First-principles data

DFT (r2SCAN) gives tin at the Σ7 (0001) twist grain boundary in hexagonal close-packed ruthenium (optimal segregation site, A = 1.33 nm² per solute atom) a distance from the Sn solute to the nearest Ru atom of 2.63 angstrom, a Bader charge of the Sn solute of 0.58 e and a tin solute atomic volume from Voronoi analysis of 15.1 Å^3.